Compound	Symmetry	Functional	States at the Fermi level [per eV per atom]
rhombohedral ScZrNS	R3m, no. 160	r2SCAN	0.15
Ru5GaAl4	P4/mmm	r2SCAN	0.78
monoclinic VFe3Co2	C2/m, no. 12	r2SCAN	0.57
tetragonal Ti2NiB2	P4/mbm, no. 127	r2SCAN	0.55